monoclinic HfO2, fluorine interstitial paired with a zirconium-for-hafnium substitution / PBE0 (remark: the host may rearrange around Zr_Hf–F_i(0); Zr_Hf–F_i can rearrange into a lower defect; the host may rearrange around F_i(0); F_i can rearrange into a lower defect) / pairing energy ((Zr_{Hf}-F_{i})^× from Zr_{Hf}^× + F_{i}^×, energy cost of separating the pair) 0.05 eV
4H-SiC (space group P63mc, no. 186), hydrogen interstitial paired with an oxygen-for-carbon substitution / DFT-r2SCAN / pairing energy ((O_{C}-H_{i})^••• from O_{C}^•• + H_{i}^•, energy cost of separating the pair) -0.82 eV / pairing energy ((O_{C}-H_{i})^• from O_{C}^•• + H_{i}′, energy cost of separating the pair) 1.95 eV / pairing energy ((O_{C}-H_{i})′ from O_{C}^× + H_{i}′, energy cost of separating the pair) 0.56 eV
alpha-Al2O3, carbon-for-aluminum substitution paired with a carbon-for-aluminum substitution / PBE0 / pairing energy ((C_{Al}-C_{Al})^•••• from C_{Al}^•• + C_{Al}^••, energy cost of separating the pair) 0.55 eV / pairing energy ((C_{Al}-C_{Al})^••• from C_{Al}^• + C_{Al}^••, energy cost of separating the pair) 1.09 eV / pairing energy ((C_{Al}-C_{Al})^•• from C_{Al}^• + C_{Al}^•, energy cost of separating the pair) 1.44 eV / pairing energy ((C_{Al}-C_{Al})′′ from C_{Al}′ + C_{Al}′, energy cost of separating the pair) 4.61 eV
AlN, zinc-for-aluminum substitution paired with a zinc-for-aluminum substitution / PBE0 / pairing energy ((Zn_{Al}-Zn_{Al})^• from Zn_{Al}^× + Zn_{Al}^•, energy cost of separating the pair) 0.26 eV / pairing energy ((Zn_{Al}-Zn_{Al})^× from Zn_{Al}^× + Zn_{Al}^×, energy cost of separating the pair) 0.11 eV / pairing energy ((Zn_{Al}-Zn_{Al})′ from Zn_{Al}′ + Zn_{Al}^×, energy cost of separating the pair) 0.28 eV / pairing energy ((Zn_{Al}-Zn_{Al})′′ from Zn_{Al}′ + Zn_{Al}′, energy cost of separating the pair) -0.63 eV